ωB97M-V/SMD//B3LYP-D4 gives HF<sub>2</sub>⁻-mediated Si–Si scission of SiH<sub>3</sub>-SiH<sub>3</sub> (a cluster representing silicon) in aqueous medium (+1 explicit H2O, [etchant] = 1 M, associative route) (remark: this method missed its lab check; with so few waters the barrier may be far off) a ΔG‡ component at 25 °C from the electronic energy in vacuum of 7.8 kJ mol⁻¹, a continuum solvation contribution to ΔG‡ at 25 °C of 57.9 kJ mol⁻¹, a zero-point energy contribution to the Gibbs free energy of activation at 25 °C of -11.3 kJ mol⁻¹, a finite-temperature enthalpy correction to the Gibbs free energy barrier (without ZPVE) at 25 °C of 1.7 kJ mol⁻¹ and a −TΔS contribution to ΔG‡ at 25 °C of 39.0 kJ mol⁻¹.
ωB97M-V/SMD//B3LYP-D4 gives OH⁻-mediated Si–Si scission of SiH<sub>3</sub>-SiH<sub>3</sub> (a cluster representing silicon) in aqueous medium (associative pathway, 6 additional explicit waters, etchant concentration 1 mol/L) (remark: this method missed its lab check) a ΔG‡ component at 25 °C from the electronic energy in vacuum of -7.8 kJ mol⁻¹, a continuum solvation contribution to ΔG‡ at 25 °C of 5.4 kJ mol⁻¹, a zero-point energy contribution to the Gibbs free energy of activation at 25 °C of 6.1 kJ mol⁻¹, a finite-temperature enthalpy correction to the Gibbs free energy barrier (without ZPVE) at 25 °C of 1.7 kJ mol⁻¹ and a −TΔS contribution to ΔG‡ at 25 °C of 42.7 kJ mol⁻¹.
ωB97M-V/SMD//B3LYP-D4 predicts that the solution-phase (water) oxidation of the Si-C bond of Si(OSiH<sub>3</sub>)<sub>2</sub>(OH)-CH<sub>3</sub>, a low-k organosilicate cluster model, by HO<sub>2</sub>⁻ (extra explicit H2O: 3, etchant: 1 mol/L, reaction type: multistep oxidation) (remark: this method missed its lab check; probably too high, as this functional overestimates saddles with a long O-O bond) has a ΔG‡ component at 25 °C from the electronic energy in vacuum of 104.2 kJ mol⁻¹, a continuum solvation contribution to ΔG‡ at 25 °C of 21.0 kJ mol⁻¹, a zero-point energy contribution to the Gibbs free energy of activation at 25 °C of -0.8 kJ mol⁻¹, a finite-temperature enthalpy correction to the Gibbs free energy barrier (without ZPVE) at 25 °C of -3.7 kJ mol⁻¹ and a −TΔS contribution to ΔG‡ at 25 °C of 10.5 kJ mol⁻¹.
ωB97M-V/SMD//B3LYP-D4 predicts that the reaction in which HF, acting with H<sub>3</sub>PO<sub>4</sub>, splits the Si–O bond of Si(OSiH<sub>3</sub>)(CH<sub>3</sub>)<sub>2</sub>–OSiH<sub>3</sub> (a cluster model of a low-dielectric-constant organosilicate) in water (explicit solvation by 3 extra waters, 1 molar etchant in preassociated form, associative channel) (remark: this method missed its lab check) has a ΔG‡ component at 25 °C from the electronic energy in vacuum of -22.3 kJ mol⁻¹, a continuum solvation contribution to ΔG‡ at 25 °C of 35.4 kJ mol⁻¹, a zero-point energy contribution to the Gibbs free energy of activation at 25 °C of 10.7 kJ mol⁻¹, a finite-temperature enthalpy correction to the Gibbs free energy barrier (without ZPVE) at 25 °C of -2.1 kJ mol⁻¹ and a −TΔS contribution to ΔG‡ at 25 °C of 62.0 kJ mol⁻¹.
ωB97M-V/SMD//B3LYP-D4 gives the aqueous cleavage of the W-N bond of WO2(OH)-NHWO2OH (a cluster model of the oxidised surface of a nitride of W) by OH⁻ (3 further explicit waters, etchant at 1 mol/L, hydrolysis) (remark: this method missed its lab check; the metal has fewer neighbors than in many solids, so may react far more easily than its film; the metal may hold too few waters; ωB97M-V's barriers on metals are below measured ones; forms with a further bridge, which can be much lower, were left out) a ΔG‡ component at 25 °C from the electronic energy in vacuum of 2.5 kJ mol⁻¹, a continuum solvation contribution to ΔG‡ at 25 °C of 20.2 kJ mol⁻¹, a zero-point energy contribution to the Gibbs free energy of activation at 25 °C of -7.2 kJ mol⁻¹, a finite-temperature enthalpy correction to the Gibbs free energy barrier (without ZPVE) at 25 °C of 0.0 kJ mol⁻¹ and a −TΔS contribution to ΔG‡ at 25 °C of -0.8 kJ mol⁻¹.
ωB97M-V/SMD//B3LYP-D4 predicts that the cleavage of the Si–N bond of the silicon nitride cluster model Si(OH)<sub>3</sub>-NH<sub>2</sub> by HF in aqueous solution (associative pathway, 6 additional explicit waters, etchant concentration 1 mol/L) (remark: this method missed its lab check; ωB97M-V's Si-N barriers are far below those from measured etch rates) has a ΔG‡ component at 25 °C from the electronic energy in vacuum of 36.2 kJ mol⁻¹, a continuum solvation contribution to ΔG‡ at 25 °C of -12.1 kJ mol⁻¹, a zero-point energy contribution to the Gibbs free energy of activation at 25 °C of 2.2 kJ mol⁻¹, a finite-temperature enthalpy correction to the Gibbs free energy barrier (without ZPVE) at 25 °C of -2.6 kJ mol⁻¹ and a −TΔS contribution to ΔG‡ at 25 °C of 5.8 kJ mol⁻¹.
ωB97M-V/SMD//B3LYP-D4 gives the aqueous cleavage of the Si-Si bond of SiH(OSiH3)2-SiH3 (a cluster model of silicon's native oxide) by water (helped by NH3) (associative pathway, 3 additional explicit waters, etchant concentration 1 mol/L) (remark: this method missed its lab check) a ΔG‡ component at 25 °C from the electronic energy in vacuum of 7.1 kJ mol⁻¹, a continuum solvation contribution to ΔG‡ at 25 °C of -19.4 kJ mol⁻¹, a zero-point energy contribution to the Gibbs free energy of activation at 25 °C of 3.7 kJ mol⁻¹, a finite-temperature enthalpy correction to the Gibbs free energy barrier (without ZPVE) at 25 °C of -2.6 kJ mol⁻¹ and a −TΔS contribution to ΔG‡ at 25 °C of 62.8 kJ mol⁻¹.
ωB97M-V/SMD//B3LYP-D4 gives Ge–Ge bond rupture on HF<sub>2</sub>⁻ attack in aqueous medium (germanium represented by the cluster Ge(GeH<sub>3</sub>)(OH)<sub>2</sub>–GeH<sub>3</sub>) (associative pathway, 6 additional explicit waters, etchant concentration 1 mol/L) (remark: this method missed its lab check; ωB97M-V's barriers for Ge and SiGe are far above those from measured etch rates) a ΔG‡ component at 25 °C from the electronic energy in vacuum of 15.5 kJ mol⁻¹, a continuum solvation contribution to ΔG‡ at 25 °C of 46.9 kJ mol⁻¹, a zero-point energy contribution to the Gibbs free energy of activation at 25 °C of 3.5 kJ mol⁻¹, a finite-temperature enthalpy correction to the Gibbs free energy barrier (without ZPVE) at 25 °C of -1.3 kJ mol⁻¹ and a −TΔS contribution to ΔG‡ at 25 °C of 58.5 kJ mol⁻¹.
ωB97M-V/SMD//B3LYP-D4 gives Zr-N cleavage by aqueous HF<sub>2</sub>⁻ etchant on surface-oxidized Zr nitride (surface cluster model ZrF<sub>3</sub>-NH<sub>2</sub>) (3 added explicit waters, c(etchant) = 1 mol/L, via initial addition of the new group to the metal) (remark: this method missed its lab check; the metal has fewer neighbors than in many solids, so may react far more easily than its film; the metal may hold too few waters; ωB97M-V's barriers on metals are below measured ones) a ΔG‡ component at 25 °C from the electronic energy in vacuum of 65.0 kJ mol⁻¹, a continuum solvation contribution to ΔG‡ at 25 °C of -25.0 kJ mol⁻¹, a zero-point energy contribution to the Gibbs free energy of activation at 25 °C of -1.3 kJ mol⁻¹, a finite-temperature enthalpy correction to the Gibbs free energy barrier (without ZPVE) at 25 °C of -2.8 kJ mol⁻¹ and a −TΔS contribution to ΔG‡ at 25 °C of 6.9 kJ mol⁻¹.
ωB97M-V/SMD//B3LYP-D4 gives F⁻-induced Ti–O bond scission in the TiO<sub>2</sub> model cluster Ti(OH)<sub>3</sub>-OTi(OH)<sub>3</sub> in water (etchant at 1 mol/L, no additional explicit waters, path with prior binding of the new group to the metal) (remark: this method missed its lab check; the metal has fewer neighbors than in many solids, so may react far more easily than its film; the metal may hold too few waters; with so few waters the barrier may be far off; ωB97M-V's barriers on metals are below measured ones; forms with a further bridge, which can be much lower, were left out) a ΔG‡ component at 25 °C from the electronic energy in vacuum of 58.7 kJ mol⁻¹, a continuum solvation contribution to ΔG‡ at 25 °C of -21.0 kJ mol⁻¹, a zero-point energy contribution to the Gibbs free energy of activation at 25 °C of -0.7 kJ mol⁻¹, a finite-temperature enthalpy correction to the Gibbs free energy barrier (without ZPVE) at 25 °C of -4.5 kJ mol⁻¹ and a −TΔS contribution to ΔG‡ at 25 °C of 12.5 kJ mol⁻¹.
ωB97M-V/SMD//B3LYP-D4 gives the cleavage of the Si–N bond of the silicon nitride cluster model SiF<sub>3</sub>-NHSiH<sub>3</sub> by H<sub>2</sub>SO<sub>4</sub> in aqueous solution (explicit solvation by 3 extra waters, 1 molar etchant in preassociated form, associative channel) (remark: this method missed its lab check; counts from a minimum that may not be reached; rough, as its top isn't a saddle; ωB97M-V's Si-N barriers are far below those from measured etch rates) a ΔG‡ component at 25 °C from the electronic energy in vacuum of 48.8 kJ mol⁻¹, a continuum solvation contribution to ΔG‡ at 25 °C of 33.9 kJ mol⁻¹, a zero-point energy contribution to the Gibbs free energy of activation at 25 °C of -16.8 kJ mol⁻¹, a finite-temperature enthalpy correction to the Gibbs free energy barrier (without ZPVE) at 25 °C of 5.4 kJ mol⁻¹ and a −TΔS contribution to ΔG‡ at 25 °C of -13.9 kJ mol⁻¹.
ωB97M-V/SMD//B3LYP-D4 predicts that the cleavage of the Al–N bond by HF in water for the Al(NH<sub>2</sub>)<sub>2</sub>(NH<sub>3</sub>)-NHAl(NH<sub>2</sub>)<sub>2</sub>(NH<sub>3</sub>) cluster model of AlN (3 added explicit waters, c(etchant) = 1 mol/L, via initial addition of the new group to the metal) (remark: this method missed its lab check; the metal has fewer neighbors than in many solids, so may react far more easily than its film; the metal may hold too few waters; ωB97M-V's barriers on metals are below measured ones; forms with a further bridge, which can be much lower, were left out) has a ΔG‡ component at 25 °C from the electronic energy in vacuum of 72.9 kJ mol⁻¹, a continuum solvation contribution to ΔG‡ at 25 °C of -28.1 kJ mol⁻¹, a zero-point energy contribution to the Gibbs free energy of activation at 25 °C of -1.6 kJ mol⁻¹, a finite-temperature enthalpy correction to the Gibbs free energy barrier (without ZPVE) at 25 °C of -1.7 kJ mol⁻¹ and a −TΔS contribution to ΔG‡ at 25 °C of 4.2 kJ mol⁻¹.
ωB97M-V/SMD//B3LYP-D4 predicts that the aqueous cleavage of the Si-As bond of SiF3-AsH2 (a cluster model of arsenic-doped silicon) by OH⁻ (3 further explicit waters, etchant at 1 mol/L, associative path) (remark: this method missed its lab check) has a ΔG‡ component at 25 °C from the electronic energy in vacuum of 51.2 kJ mol⁻¹, a continuum solvation contribution to ΔG‡ at 25 °C of 9.4 kJ mol⁻¹, a zero-point energy contribution to the Gibbs free energy of activation at 25 °C of -10.9 kJ mol⁻¹, a finite-temperature enthalpy correction to the Gibbs free energy barrier (without ZPVE) at 25 °C of -0.2 kJ mol⁻¹ and a −TΔS contribution to ΔG‡ at 25 °C of -2.8 kJ mol⁻¹.
ωB97M-V/SMD//B3LYP-D4 gives hydrolysis of SiH(GeH<sub>3</sub>)(OH)–GeH<sub>3</sub> (a cluster mimicking SiGe) at the Si–Ge bond promoted by NH<sub>3</sub>(aq) (associative pathway, 3 additional explicit waters, etchant concentration 1 mol/L) (remark: this method missed its lab check; ωB97M-V's barriers for Ge and SiGe are far above those from measured etch rates) a ΔG‡ component at 25 °C from the electronic energy in vacuum of -5.5 kJ mol⁻¹, a continuum solvation contribution to ΔG‡ at 25 °C of 0.1 kJ mol⁻¹, a zero-point energy contribution to the Gibbs free energy of activation at 25 °C of -0.1 kJ mol⁻¹, a finite-temperature enthalpy correction to the Gibbs free energy barrier (without ZPVE) at 25 °C of -1.4 kJ mol⁻¹ and a −TΔS contribution to ΔG‡ at 25 °C of 56.6 kJ mol⁻¹.
ωB97M-V/SMD//B3LYP-D4 gives the cleavage of the Ge–O bond by H<sub>2</sub>O<sub>2</sub> (O–O bond retained) in water for the Ge(OGeH<sub>3</sub>)(OH)<sub>2</sub>-OGeH<sub>3</sub> cluster model of GeO<sub>2</sub> (associative pathway, 3 additional explicit waters, etchant concentration 1 mol/L) (remark: this method missed its lab check) a ΔG‡ component at 25 °C from the electronic energy in vacuum of -77.6 kJ mol⁻¹, a continuum solvation contribution to ΔG‡ at 25 °C of 75.0 kJ mol⁻¹, a zero-point energy contribution to the Gibbs free energy of activation at 25 °C of 1.1 kJ mol⁻¹ and a finite-temperature enthalpy correction to the Gibbs free energy barrier (without ZPVE) at 25 °C of -4.2 kJ mol⁻¹.
ωB97M-V/SMD//B3LYP-D4 gives the cleavage of the Ga–N bond by HCl in water for the GaCl<sub>2</sub>(H<sub>2</sub>O)-NH<sub>2</sub> cluster model of GaN (with 3 extra waters treated explicitly, 1 mol L⁻¹ preassembled etchant, metal first coordinates the incoming group) (remark: this method missed its lab check; the metal has fewer neighbors than in many solids, so may react far more easily than its film; the metal may hold too few waters; ωB97M-V's barriers on metals are below measured ones) a ΔG‡ component at 25 °C from the electronic energy in vacuum of 35.0 kJ mol⁻¹, a continuum solvation contribution to ΔG‡ at 25 °C of 17.4 kJ mol⁻¹, a zero-point energy contribution to the Gibbs free energy of activation at 25 °C of -8.6 kJ mol⁻¹, a finite-temperature enthalpy correction to the Gibbs free energy barrier (without ZPVE) at 25 °C of 0.0 kJ mol⁻¹ and a −TΔS contribution to ΔG‡ at 25 °C of -2.0 kJ mol⁻¹.
ωB97M-V/SMD//B3LYP-D4 predicts that the wet-etch step in which water, helped by H<sub>3</sub>PO<sub>4</sub>, breaks the Si-O bond of SiH<sub>3</sub>-OH in aqueous solution (associative pathway, 3 additional explicit waters, etchant concentration 1 mol/L) (remark: this method missed its lab check) has a ΔG‡ component at 25 °C from the electronic energy in vacuum of -8.0 kJ mol⁻¹, a continuum solvation contribution to ΔG‡ at 25 °C of 9.3 kJ mol⁻¹, a zero-point energy contribution to the Gibbs free energy of activation at 25 °C of 11.0 kJ mol⁻¹, a finite-temperature enthalpy correction to the Gibbs free energy barrier (without ZPVE) at 25 °C of 0.1 kJ mol⁻¹ and a −TΔS contribution to ΔG‡ at 25 °C of 44.7 kJ mol⁻¹.
ωB97M-V/SMD//B3LYP-D4 gives the Sc-O bond scission of Sc(OH)<sub>2</sub>(H<sub>2</sub>O)-OSi(OH)<sub>3</sub> by water in aqueous solution, as a cluster model of Sc silicate (hydrolysis in pure water, 3 additional explicit water molecules) (remark: this method missed its lab check; the metal has fewer neighbors than in many solids, so may react far more easily than its film; the metal may hold too few waters; ωB97M-V's barriers on metals are below measured ones; forms with a further bridge, which can be much lower, were left out) a ΔG‡ component at 25 °C from the electronic energy in vacuum of -27.4 kJ mol⁻¹, a continuum solvation contribution to ΔG‡ at 25 °C of 74.7 kJ mol⁻¹, a zero-point energy contribution to the Gibbs free energy of activation at 25 °C of 0.1 kJ mol⁻¹, a finite-temperature enthalpy correction to the Gibbs free energy barrier (without ZPVE) at 25 °C of -6.3 kJ mol⁻¹ and a −TΔS contribution to ΔG‡ at 25 °C of 14.0 kJ mol⁻¹.
ωB97M-V/SMD//B3LYP-D4 gives the aqueous cleavage of the Si-O bond of Si(OH)3-OH by acetic acid (associative pathway, 3 additional explicit waters, etchant concentration 1 mol/L) (remark: this method missed its lab check; rough, as its top isn't a saddle) a ΔG‡ component at 25 °C from the electronic energy in vacuum of 30.2 kJ mol⁻¹, a continuum solvation contribution to ΔG‡ at 25 °C of -9.6 kJ mol⁻¹, a zero-point energy contribution to the Gibbs free energy of activation at 25 °C of -0.4 kJ mol⁻¹, a finite-temperature enthalpy correction to the Gibbs free energy barrier (without ZPVE) at 25 °C of -0.9 kJ mol⁻¹ and a −TΔS contribution to ΔG‡ at 25 °C of 50.6 kJ mol⁻¹.